Simulation summary

H transfer from N$_{2}$H$_{4}$* to hfac* to form Hhfac* and NH$_{2}$NH* on the Ru(0001) surface, Hhfac: hexafluoroacetylacetone (enol), hfac: hexafluoroacetylacetonate | r²SCAN+rVV10//rev-vdW-DF2 (remark: the same calculation in rev-vdW-DF2 missed its lab check; a lower minimum lies just before the saddle) | E$_{TS}$ − E$_{IS}$, with the reactants adsorbed separately as the initial state 0.37 eV
elementary step cyclo[CH(O)CHCH$_{2}$CH$_{2}$CHCH]* + O* -> cyclo[CH(O)CHCH$_{2}$CHCHCH]* + OH* on the Rh(211) surface | r²SCAN+rVV10//rev-vdW-DF2 (remark: the same calculation in rev-vdW-DF2 missed its lab check; the slab's lower magnetic state isn't used) | E$_{TS}$ − E$_{IS}$, with the reactants adsorbed separately as the initial state 1.01 eV
MoO$_{2}$Cl$_{2}$_ads + BH$_{2}$_ads → MoO$_{2}$Cl_ads + BH$_{2}$Cl_ads over Mo(111) | rev-vdW-DF2 (remark: this method missed its lab check; the saddle has no imaginary mode on a rigid slab; the barrier may be too low, as DFT didn't follow the whole path; the saddle is mainly another motion than the bond's breaking) | E$_{TS}$ − E$_{IS}$, with the reactants adsorbed separately as the initial state 1.61 eV
C$_{2}$H$_{5}$* + O* → C$_{2}$H$_{4}$* + OH* on Ir(111) | r²SCAN+rVV10//rev-vdW-DF2 (remark: the same calculation in rev-vdW-DF2 missed its lab check) | E$_{TS}$ − E$_{IS}$, with the reactants adsorbed separately as the initial state 1.21 eV